First-principles data

PBEsol on HSE06 geometries predicts that a pair made of Ag incorporated on the Zn sublattice and Al incorporated on the Zn sublattice in zinc(II) oxide (ZnO) (charge +1, spin 1/2, about C1 symmetry, nucleus: Zn with 4 O at 1.96 to 1.99 Å, 3.36 Å from the atom with the most spin) has a zinc-67 nuclear quadrupole coupling constant (NQCC) of 6.27 MHz and a spin density integrated over the atom's Voronoi cell of 0.009 electrons.
PBEsol gives the Zn interstitial in hafnon (hafnium orthosilicate) (ground-state configuration along the migration path) (remark: not checked against measurements) a lowest eigenvalue of the elastic dipole tensor in charge state 0 (positive for lattice expansion) of 13.6 eV, an intermediate principal elastic dipole component, charge 0 (sign convention: positive = expansive) of 16.8 eV and an elastic dipole tensor, max. principal value (q = 0, > 0 for expansion) of 23.9 eV.
ωB97M-V//ωB97X-D3(BJ) gives gaseous SbH2(NiPr2) (name: (diisopropylamido)dihydridoantimony) a N 2p weight in the hole orbital created by vertical ionization of 72 %, a C 2p weight in the hole orbital created by vertical ionization of 14 %, a H 1s weight in the hole orbital created by vertical ionization of 8 % and an RMS radius of the vertically ionized orbital of 1.7 angstrom.
RPBE on rescaled r2SCAN geometries predicts that a free-standing 0.37 nm thick (010) film of Ni2Si in Pnma (2 atomic layers) (remark: not checked against measurements) has an E − E$_{bulk}$ per atom at 0 K of 0.636 eV/atom and a (E − E$_{bulk}$)/A at 0 K (A the nominal surface area) of 1.70 J/m^2.
r2SCAN+rVV10//rev-vdW-DF2 gives the reaction CH4* → CH3* + H* on Si-terminated IrSi(011) (axes b < a < c) precovered with 8.9 CH3 per nm² (1.57 nm² cell) (remark: not checked against measurements; the layer rearranges into a lower form than its reference; the layer has a lower arrangement that the search missed) an energy change of the surface reaction, each species adsorbed on its own of 0.27 eV.
LAK on r2SCAN geometries gives an O atom (bonded to 4 In at 2.20 to 2.23 Å) in amorphous indium gallium oxide with an atomic In:Ga ratio of 2:1 (quenched sample no. 6, free of defects) (remark: such values missed their lab check; a learned potential made the glass; the sign means little, as η is near 1) a ¹⁷O quadrupole coupling constant (C_Q) of -3.13 MHz.
r2SCAN on HSE06 geometries predicts that a pair made of Ga incorporated on the Hf sublattice and W incorporated on the Hf sublattice in ordered Hf$_{0.5}$Zr$_{0.5}$O$_2$ in Pc (polar orthorhombic phase, alternating Hf/Zr (001) layers, charge state 0, S = 1/2, approximately C1 symmetry) has a net spin magnetization summed over all Ga sites of 0.00 electrons, a net spin magnetization summed over all Hf sites of 0.01 electrons, a net spin magnetization summed over all O sites of 0.21 electrons, a net spin magnetization summed over all W sites of 0.73 electrons and a net spin magnetization summed over all Zr sites of 0.04 electrons.
HSE06 ΔSCF on r2SCAN+rVV10 geometries gives a surface In atom (bonded to 3 P, and to O of the adsorbate; 2.5 Å below the adsorbate-free surface's top heavy atom) beside intact adsorbed O2 on clean InP(110) (adsorbate coverage of 0.68 per nm²) (remark: its lab check passed, but had no case like this; its calibration, in a metal, may not carry over; a bond of the surface opens) a binding energy E$_b$ of the indium 3d5/2 level with respect to the vacuum level of the surface without adsorbates (calibrated to one measured line) of 449.36 eV.
ωB97M-V/C-PCM//B3LYP-D4 gives the aqueous cleavage of the Si-O bond of Si(OH)F2-OSiH3 (a cluster model of SiO2) by water (6 further explicit waters, in pure water, associative path) (remark: this method missed its lab check) a Gibbs free energy change from the separated reactants to the product complex at 25 °C of 18.8 kJ mol⁻¹.
PBEsol predicts that interstitial O in the coincidence interface of NiSi$_2$(111), terminated by Si, with TiN(111), terminated by N (one solute atom per 0.88 nm², with TiN strained -2.8% and -2.8% to fit a 7:12 surface-cell match at 10.9° rotation) (remark: not checked against measurements; an idealized interface, with no sites tried inside the TiN) has a segregation energy for the energetically preferred site, interstitial solute in bulk NiSi$_2$ as reference (negative = stable segregation) of -1.84 eV.
LAK on r2SCAN geometries predicts that an O atom (bonded to 1 In and 3 Zn; 3.19 Å from the defect) at an O vacancy holding one H (charge +1; as H on metal; the missing O was bonded to 1 In and 3 Zn; nearest metals Zn at 1.9 Å, Zn at 2.0 Å, In at 2.3 Å, Zn at 2.6 Å and Zn at 3.4 Å) in amorphous indium zinc oxide with an atomic In:Zn ratio of 1:2 (remark: such values missed their lab check; a learned potential made the glass) has a ¹⁷O quadrupole coupling constant (C_Q) of 3.71 MHz.
transition-state theory on RPBE//r2SCAN+rVV10 gives the reaction O-SiH2(NHtBu)* + NH3 → O-SiH(NH2)(NHtBu)* + H2 (co-reactant's ligand exchange; following O-H* + SiH2(NHtBu)2 → O-SiH2(NHtBu)* + tBuNH2; the grafted Si is bonded to one O of the surface) on α-cristobalite SiO2(101) with 4.9 single silanols per nm² (1.63 nm² cell) (remark: r2SCAN+rVV10 missed its lab check on barriers; a higher saddle may lie on the way) a log10 of the pseudo-first-order rate constant (s⁻¹) for reaction of a free site with the gas at 1 Torr and 100 °C of -17.1, a log10 of the pseudo-first-order rate constant (s⁻¹) for reaction of a free site with the gas at 1 Torr and 200 °C of -13.3, a log10 of the pseudo-first-order rate constant (s⁻¹) for reaction of a free site with the gas at 1 Torr and 300 °C of -10.9, a log10 of the pseudo-first-order rate constant (s⁻¹) for reaction of a free site with the gas at 1 Torr and 400 °C of -9.1, a log10 of the rate constant (s⁻¹) for reaction from the adsorbed state at 100 °C of -10.7 and a log10 of the rate constant (s⁻¹) for reaction from the adsorbed state at 200 °C of -6.1.
PBEsol on HSE06 geometries predicts that Ge on La's site in hexagonal La2O3 in P-3m1 (charge -2, spin 1/2, about C1 symmetry, nucleus: La with 7 O at 2.34 to 2.81 Å, 3.89 Å from the atom with the most spin) (remark: this charge is never the stable one; the isotropic part lacks core polarization) has an isotropic part of the ¹³⁹La hyperfine tensor of 18.1 MHz and an anisotropic HF constant b of ¹³⁹La (defined by A∥ = a + 2b) of 2.01 MHz.
r2SCAN predicts that interstitial O in amorphous Ga-Zn oxide (Ga:Zn = 2:1) (remark: a learned potential made the glass; not checked against measurements, and a related check on crystals missed) has a standard deviation over sites of the Fermi level at which charge states 0 and -2 have equal formation energy of 0.19 eV and a site-to-site standard deviation of the charge transition level ε(0/-2) relative to the VBM of 0.30 eV.
r2SCAN on r2SCAN+rVV10 geometries predicts that a Cl atom (bonded to Hf of the surface) of reacted SiMeCl3 (split into CH3Cl2Si (on O) and Cl (on Hf)) on amorphous HfO$_2$ bearing 6.7 OH groups per square nanometer (adsorbate coverage of 0.84 per nm²) (remark: one small patch, and a learned potential made the glass; other products may be lower) has a Cl Bader charge (ground state) of -0.76 e, a Bader charge of Cl with the core hole (hole charge included) of 0.02 e and an adsorbate Bader electron gain in the core-hole state (overstates charge transfer) of 0.19.
RPBE//rev-vdW-DF2 predicts that the reaction 2 AlH3(N(CH3)3)(g) + NiCp(NO)(g) → NiAl(s) + AlCp(g) + 2 N(CH3)3(g) + 1/2 H2(g) + NH3(g) + H2O(g) (remark: this method missed its lab check, putting depositions too far uphill) has a reaction energy from total electronic energies of -4.06 eV, a free energy change of the reaction at 200 °C, 1 bar of each gas of -5.36 eV, a free energy change of the reaction at 300 °C, 1 bar of each gas of -5.70 eV and a free energy change of the reaction at 400 °C, 1 bar of each gas of -6.03 eV.
HSE06 gives the N interstitial in α-aluminium oxide in R-3c (total magnetic moment 1 μB for q = +2 and 2 μB for q = +1) (remark: the same atoms are lower as another defect; from an extrapolated curve; such values missed their lab check) a reorganization energy in charge state +1, from the optimized geometry of charge state +2 of 5.87 eV.
HSE06 predicts that Al_Si near the SiO$_2$/Si(001) interface (at a depth of 3.6 Å in the Si from interface 1) (remark: one site in one model; shallow levels aren't counted) has a stable charge state q for E$_F$ = E$_V$ (Si) of 0.00 e and a charge state of lowest formation energy at the Si conduction band minimum of -1 e.
DD-RSH-CAM predicts that Li incorporated on the In sublattice in ordered In$_{0.5}$Al$_{0.5}$P in P-4m2 (remark: a further charge may be stable) has a q$_{min}$ (lowest stable charge state) of -2 e.
binary-encounter-Bethe (BEB) theory on G0W0 levels//ωB97X-D3(BJ) predicts that gaseous SbCl3(thf) (name: trichloro(tetrahydrofuran)antimony) (remark: not checked against measurements) has a total ionization cross section at an incident electron energy of 12 eV of 0.683 Å², a total ionization cross section at an incident electron energy of 15 eV of 4.06 Å², a total ionization cross section at an incident electron energy of 20 eV of 10.4 Å², a total ionization cross section at an incident electron energy of 30 eV of 19.2 Å², a total ionization cross section at an incident electron energy of 50 eV of 26.2 Å² and a total ionization cross section at an incident electron energy of 70 eV of 27.4 Å².
LAK on r2SCAN geometries predicts that InGaZnO4 (R3m) with Y on 11.1% of the Zn sites (1.4×10²¹ cm⁻³) (crystal with Ga and Zn in separate layers, periodic array of neutral dopants, at the undoped r2SCAN lattice, no spin-orbit coupling) (remark: not checked against measurements) has a doped-to-undoped band velocity ratio at the Fermi surface, corrected for supercell band folding of 0.99, a Bloch character of the unfolded band at the Fermi energy of 97 %, a fraction of the band's weight on yttrium at the Fermi surface of 1.1 % and a site-projected band weight at the Fermi surface (replaced atom, before doping) of 0.9 %.
PBE0-D3(BJ)/SMD//B3LYP-D4 predicts that the aqueous cleavage of the Si-O bond of Si(CH=CH2)(CH3)2-OSiH3 (a cluster model of a silylated oxide or low-k film) by F⁻ (3 further explicit waters, etchant at 1 mol/L, associative path) (remark: this method missed its lab check) has a Gibbs free energy of the reactant complex relative to the separated reactants at 25 °C of 33.9 kJ mol⁻¹, a ΔG‡(TS1) vs. separated reactants (Si–F formation, 25 °C) of 93.4 kJ mol⁻¹, a Gibbs free energy of the intermediate (adduct) relative to the separated reactants at 25 °C of 79.7 kJ mol⁻¹, a ΔG‡(TS2) with respect to the separated reactants for Si–O bond scission at 25 °C of 80.1 kJ mol⁻¹ and a Gibbs free energy change from the separated reactants to the product complex at 25 °C of 55.9 kJ mol⁻¹.
r2SCAN gives R3m InGaZnO$_4$ with Ce substituted for 6.25% of the Ga atoms (7.7×10²⁰ cm⁻³) (Ga/Zn layer-ordered crystal, periodic neutral dopants, pristine r2SCAN cell, no SOC) (remark: not checked against measurements; its carriers are neither clearly free nor bound) a mean energy of the lowest majority-spin Ce f level in the conduction band (above the valence band edge) of 2.31 eV, a bottom of the lowest majority-spin Ce f level in the conduction band (above the valence band edge) of 2.23 eV, a top of the lowest majority-spin Ce f level in the conduction band (above the valence band edge) of 2.34 eV, a filling of the lowest majority-spin Ce f level in the conduction band of 82 % and a share on Ce of the lowest majority-spin Ce f level in the conduction band of 83 %.
r2SCAN ΔSCF gives a pair made of Hf incorporated on the Si sublattice and Hf incorporated on the Si sublattice in β-trisilicon tetranitride in P6$_3$/m (charge -2, atom: Hf with 5 N at 1.99 to 2.90 Å, part of the defect) (remark: such values missed their lab check, which had only other elements; the frozen core may make Hf's shifts 10 to 20% too large) a Hf 4f BE shift referenced to the hafnium-on-silicon defect with charge 0 of -2.07 eV, a Hf 4f initial-state CLS vs. Hf_Si (q = 0) of -1.82 eV and a core-hole screening contribution to the Hf 4f binding-energy shift with respect to substitutional Hf_Si with charge 0 of -0.25 eV.